Simulation summary

When the CH2CHCHCH2O/Rh(211) adsorption system is calculated with rev-vdW-DF2, the shortest C–Rh bond length between adsorbate and surface is 2.11 Å, the shortest O–Rh bond length between adsorbate and surface is 2.06 Å, the longest C–C bond in the adsorbed species is 1.51 Å and the length of the C–O bond in the adsorbed state is 1.45 Å.